First-principles data

[HSE06@PBE] CdI2-type HfS2, 2D sheet, number of layers: 2: theoretical band gap = 2.04 eV; vs observed: bulk HfS2 (P-3m1): band gap 1.96 eV (indirect)
[PBE] Ca4AlBi in #99: lattice constant a = 4.856 Å, lattice constant c = 8.489 Å
[PBE] Li2NbBiO6 in #146, Bi-site W, 1 out of 4 (remark: doubtful): theoretical widest gap near the Fermi level = 1.585 eV
[HSEsol] SiGe in #164: theoretical widest gap near the Fermi level = 0.778 eV, theoretical gap between filled and empty levels = 0.778 eV; vs observed: Si0.5Ge0.5 (alloy, amorphous): optical gap 1.43 eV (film, hydrogenated a-Si,Ge:H, about 50 at.% Ge, magnetron sputtered, Tauc plot)
[r2SCAN] (10-10) CsCaBr3 surface in #194, slab thickness = 13.4 Å: theoretical band gap = 4.93 eV
[PBE] Hf4ZrNbN6 in #156: density of states within about 0.4 eV of the Fermi level = 0.329 states/eV per atom
[PBEsol] corundum-type Rh2O3, Rh-site Pt, 1 out of 16: substitution energy = 1.79 eV
[rev-vdW-DF2] rock-salt ZnO in Fm-3m, (110) surface, 15.1 Å film (remark: doubtful: the gap is so narrow that the bands may be crossed or inverted): theoretical band gap = 0.08 eV; vs observed: bulk ZnO (phase not stated): band gap 3.37 eV (direct, bulk, approximate)
[PBEsol] (1 0 0) PdNi5 surface in #12, slab thickness = 7.5 Å: surface energy = 2.44 J/m2
[PBEsol] W6C5 in #12: formation energy = 0.05 eV/atom
[PBEsol] Al2Cu in P-3m1, neutral Cu vacancy, 27-atom cell: mean outward shift of the defect site's first shell of neighbours = 0.007 Å, largest shift of a host atom = 0.088 Å
[PBE] HfO2, (100) film, about 9 Å thick, with Ti for the outermost Hf: theoretical band gap = 1.58 eV
[PET-OMAD-S (machine-learned potential)] (0 0 1) ST12 Ge surface, H-terminated 5.3 Å slab: surface energy relative to the bulk and H2 molecules = 0.409 J/m²
[LDA] (0 1 0) oP10-FeB4 surface, slab thickness = 10.5 Å (remark: doubtful): surface energy = 4.06 J/m2
[PBEsol] NiAg, (110) surface slab, t ≈ 8 Å, outermost Ag atoms replaced with Cu: net magnetic moment = 0.18 μB/atom
[PBEsol] HfTiO4 in C2/m, (100) surface, 5.0 Å film: ionization energy = 5.97 eV
[rev-vdW-DF2] graphite (C) in #194: lattice constant a = 2.466 Å, lattice constant c = 6.639 Å, density = 2.283 g/cm³, mean distance to the nearest neighbour = 1.424 Å, mean spacing of the layers = 3.320 Å; vs observed: a = 2.461, c = 6.697 Å (graphite), density 3.52 g/cm³ (hexagonal diamond (lonsdaleite, 2H), theoretical density from lattice constants)
[PBE] WGeSi in Cmmm: density of states within about 0.2 eV of the Fermi level = 0.196 states/eV per atom
[PBE] (0 0 1) orthorhombic Fe2N surface, slab thickness = 9.5 Å: net magnetic moment = 1.15 μB/atom
[PBEsol] TiNI, N-site C in a sheet, 1 out of 8: theoretical gap between filled and empty levels = 0.000 eV
[PBEsol] SrSnP in P4/nmm, (100) surface, 4.3 Å film: mean distance to the nearest neighbour = 2.587 Å, distance between the film's outermost nuclei = 2.067 Å, shortest distance between two atoms = 2.437 Å
[PBE] ScAlBr6 in #148: density = 4.072 g/cm³, mean distance to the nearest neighbour = 2.556 Å, lattice constant a = 6.625 Å, lattice constant c = 17.75 Å, mean distance from Br to its 2 nearest neighbours = 2.609 Å
[PBE] SnO2 in #152, Sn-site Ga, 11.1% Ga doping: net spin moment of the cell = 1 μB, largest spin moment on one atom = 0.197 μB
[RPBE] (1 1 0) chalcopyrite BeSnAs2 surface, slab thickness = 11.9 Å: ionization energy = 4.68 eV
[PBEsol+D3(BJ)] (1 0 0) CaBe2Ge2 surface in #129, slab thickness = 6.0 Å (remark: doubtful: it includes the strain energy of another functional's geometry): surface energy = 1.49 J/m2
[HSE06@PBE] (0 1 0) Bi2Sb2Se3Te3 surface in #8, slab thickness = 4.2 Å: ionization energy = 5.62 eV
[PBE+D3(BJ)] HfSnS4 in #164: lattice constant a = 3.637 Å, lattice constant c = 11.56 Å
[EAM (force field)] (11-20) L11 PtAg surface, slab thickness = 6.9 Å: surface energy = 1.84 J/m2
[r2SCAN] LiFe2ZnAs2 in #99, Li-site Ni, 1 out of 4: density of states within about 0.4 eV of the Fermi level = 0.602 states/eV per atom
[r2SCAN] Pt6TaGeSi in #174: density of states within about 0.4 eV of the Fermi level = 0.335 states/eV per atom
[PBE] (1 1 0) FePt2Ni surface in #47, slab thickness = 8.6 Å: density of states within about 0.2 eV of the Fermi level = 1.080 states/eV per atom, spin polarisation near the Fermi level = -47.89 %, largest spin moment on one atom = 3.141 μB
[PBEsol] (1 1 0) HfSnO4 surface in #12, slab thickness = 11.3 Å: theoretical smallest direct gap = 2.358 eV